DFT results

formula; space group; system; theory; remark; result
HZO (HfZrO₄); Pc; Sc incorporated on the Hf sublattice next to Y incorporated on the Hf sublattice (ScHf–YHf), polar orthorhombic phase, Hf and Zr in alternate (001) planes, charge -1, spin 1/2, about C1 symmetry, nucleus: Sc with 7 O at 2.05 to 2.32 Å, part of the defect, 2.05 Å from the atom with the most spin; PBEsol on HSE06 geometries; this charge is never the stable one; net spin on the atom (in its Voronoi cell) -0.012 electrons
monoclinic hafnium oxide; P2₁/c; Ta incorporated on the Hf sublattice next to H in an interstitial position (Ta(Hf)–Hᵢ), spin-polarized, total moment 1 μB at charge state +1 and 0 μB at charge state 0, not the lowest-energy structure but a metastable one at charge state +1; hybrid DFT (HSE06); one charge is never the lowest (negative U); "mass-weighted displacement ΔQ between the charge states (+1/0) 5.25 amu^½ Å; largest displacement of an atom between the charge states (+1/0) 1.05 Å"
hydroxylated monoclinic ZrO2(-111), with 4.5 bridging OH per nm²; -; "reaction O-Zr(OtBu)3* + H2O → O-Zr(OH)(OtBu)2* + tBuOH (co-reactant's ligand exchange; following O-H* + Zr(OtBu)4 → O-Zr(OtBu)3* + tBuOH; the grafted Zr is bonded to two O of the surface), 1.33 nm² cell"; rev-vdW-DF2//r2SCAN+rVV10; not checked against measurements; "adsorption energy before reaction (negative if bound) -1.12 eV; reaction energy (from the separated reactants to the separated products) -0.17 eV; reaction energy (from the separated reactants to the adsorbed products, before desorption) -0.61 eV; desorption energy of the gaseous product 0.45 eV"
cleavage of the Ti–O bond by HF in water for the Ti(OH)₃-OTi(OH)₃ cluster model of TiO₂; -; 4 additional explicit waters, etchant concentration 1 mol/L, via initial coordination of the entering group to the metal; PBE0-D3(BJ)/SMD//B3LYP-D4; "this method missed its lab check; includes the metal's uptake of water; the metal may hold too few waters; forms with a further bridge, which can be much lower, were left out"; "Gibbs energy of the reactant complex relative to the separated reactants (25 °C) 9.4 kJ/mol; Gibbs energy of the first transition state relative to the separated reactants (Ti-F forms, 25 °C) 26.7 kJ/mol; Gibbs energy of the intermediate relative to the separated reactants (with the bond whole and a new group other than water on the metal, 25 °C) -22.6 kJ/mol; Gibbs energy of the second transition state relative to the separated reactants (Ti-O breaks, 25 °C) 19.7 kJ/mol; Gibbs energy of the product complex relative to the separated reactants (25 °C) 11.6 kJ/mol"
β-Ga2O3; C2/m; S on O's site next to interstitial O, in its lowest form at each charge; DFT (r2SCAN); "the pair may not be bound; not checked against measurements"; "lowest principal value of the elastic dipole (positive if it expands the crystal) (charge -2, Fermi level at the valence band top) 31.9 eV; middle principal value of the elastic dipole (positive if it expands the crystal) (charge -2, Fermi level at the valence band top) 36.7 eV; highest principal value of the elastic dipole (positive if it expands the crystal) (charge -2, Fermi level at the valence band top) 40.0 eV"
rutile TiO2; P42/mnm; Hg on Ti's site, net spin 0 μB at charge 0 and 1 μB at charge -1, in a metastable form at charge 0; HISS; "one charge is never the lowest (negative U); depends on the cell's size; the host also self-traps holes; such barriers missed their lab check, and real ones can be far lower"; "classical capture barrier from the configuration-coordinate curves (hole capture at charge -1) 0.00 eV; Marcus capture barrier (hole capture at charge -1) 0.00 eV"
Al2SbAs; P-4m2; Cu on Al's site, an ordered alloy; DD-RSH-CAM; this method missed its lab check on levels; emission width at 300 K (electron capture at charge -1) 0.23 eV
polar orthorhombic (Pca21) ZrO₂ with Sc on 3.12% of the cation sites and H on 1.56% of the anion sites; -; stress-free, Zr₃₁ScO₆₃H SQS supercell, one configuration; hybrid DFT (HSE06); not checked against measurements; "lattice constant a 5.262 Å; lattice constant b 5.055 Å; lattice constant c 5.084 Å"
amorphous In-Zn oxide (In:Zn = 5:1); -; "In atom (bonded to 6 O; to 7 O without the defect; 2.91 Å from the defect) at interstitial H (charge +1; as a hydroxyl; nearest metals Zn at 2.5 Å, In at 2.6 Å, In at 2.7 Å, In at 2.9 Å and In at 3.1 Å)"; LAK on r2SCAN geometries; "such values missed their lab check, which had only other elements; a learned potential made the glass; the sign means little, as η is near 1"; quadrupole coupling C_Q of ¹¹⁵In -244 MHz
In-Ga-Zn oxide (amorphous, 1:2:1 metal atomic ratio); -; "Ga atom (bonded to 4 O; 3.17 Å from the defect) at interstitial H (charge -1; as H on metal; nearest metals Zn at 1.6 Å, Ga at 1.8 Å, Ga at 2.6 Å, Ga at 3.2 Å and In at 3.2 Å)"; DFT (r2SCAN); "such values missed their lab check; a learned potential made the glass; usually not the lowest form at this charge; includes a lasting rearrangement of the glass; the sign means little, as η is near 1"; "quadrupole coupling C_Q of ⁷¹Ga 15.4 MHz; field-gradient asymmetry η 0.99"
(001) surface of monoclinic WO₃, bare at first, then loaded with 1.8 HCl per nm²; -; periodic surface cell, 1.08 nm² in area; HSE06//r2SCAN+rVV10; -; shift of the vacuum level from the unmodified surface (against the potential deep in the slab) 0.04 eV
reaction NiCl* + H* → Ni* + HCl* on Ni/Si-terminated NiSi(010) (axes b < a < c); -; -; harmonic transition-state theory on r2SCAN+rVV10//rev-vdW-DF2; "the same calculation in rev-vdW-DF2 missed its lab check on barriers; the surface itself rearranges"; "log10 of the forward rate constant in s⁻¹ (200 °C, per site at unit coverages) -4.6; log10 of the forward rate constant in s⁻¹ (300 °C, per site at unit coverages) -1.4; log10 of the forward rate constant in s⁻¹ (400 °C, per site at unit coverages) 0.9; log10 of the backward rate constant in s⁻¹ (300 °C, per site at unit coverages) 11.3"
reaction Al(C2H5)2(dmap)* → Al(C2H5)2* + dmap* on Al/Cu-terminated η2-CuAl(001) (axes b < c < a); -; dmap: 1-dimethylamino-2-propoxide; RPBE//rev-vdW-DF2; this method puts whole depositions too far uphill; reaction energy (each species adsorbed separately) 0.14 eV
reaction Ru(acac)2(CO)2* + H* → Ru(acac)(CO)2* + Hacac* on Ru(10-15); -; Hacac: acetylacetone (enol), acac: acetylacetonate; harmonic transition-state theory on optB88-vdW//rev-vdW-DF2; "the same calculation in rev-vdW-DF2 missed its lab check on barriers; a lower path, on which other bonds change too, may exist; the barrier may be far too high, as the path may not begin at the reactant's lowest pose; only an estimate, as no saddle converged"; "log10 of the forward rate constant in s⁻¹ (200 °C, per site at unit coverages) 6.2; log10 of the forward rate constant in s⁻¹ (300 °C, per site at unit coverages) 7.7; log10 of the forward rate constant in s⁻¹ (400 °C, per site at unit coverages) 8.8"
cubic diamond (carbon); -; substitutional Be next to substitutional Si (BeC–SiC), charge -1, spin 1/2, about C3v symmetry, nucleus: C with 4 C at 1.52 to 1.55 Å, 2.66 Å from the atom with the most spin, mean of 3 alike; r2SCAN on HSE06 geometries; in a test radical the isotropic part was over 25% off the all-electron value; "isotropic ¹³C hyperfine coupling a 10.8 MHz; axial ¹³C hyperfine coupling b (A∥ = a + 2b) 1.88 MHz"
reaction CH* → C* + H* on Co/Si-terminated CoSi(100) precovered with 15.4 Si per nm²; -; slab area 1.17 × 10⁻¹⁴ cm² per cell; r2SCAN+rVV10//rev-vdW-DF2; "the same calculation in rev-vdW-DF2 missed its lab check on clean surfaces' barriers; the slab's lower magnetic state isn't used"; "activation barrier from the adsorbed reactant 2.21 eV; energy of the transition state less that on the clean surface, both relative to the gas -0.70 eV"